DFT results

Calculations on a Zn atom (bonded to 5 O; 3.73 Å from the defect) at an O vacancy (charge +2; the missing O was bonded to 2 In, 1 Ga and 1 Zn; nearest metals Ga at 2.2 Å, Zn at 2.4 Å, In at 2.4 Å, In at 3.0 Å and Zn at 3.4 Å) in amorphous InGaZnO4 with LAK on r2SCAN geometries (remark: such values missed their lab check; a learned potential made the glass) yield a C_Q(⁶⁷Zn) of 16.7 MHz.